1. CuFeLi2O4 [#119], uniaxially strained by -1% along [001]: GGA-PBEsol lattice parameter a 4.043 Å, c 8.201 Å, density ρ 4.887 g/cc, avg. NN distance rNN 1.938 Å, shortest Fe nearest-neighbour distance 1.832 Å, distance from iron to the furthest atom in its first coordination sphere 2.023 Å
2. Sn3SeTe2 [#164], biaxially strained by -0.75% in the (0001) plane: GGA-PBEsol lattice parameter a 4.341 Å, c 10.74 Å, density ρ 6.541 g/cc, avg. NN distance rNN 3.058 Å, shortest Te nearest-neighbour distance 3.126 Å, distance from tellurium to the furthest atom in its first coordination sphere 3.128 Å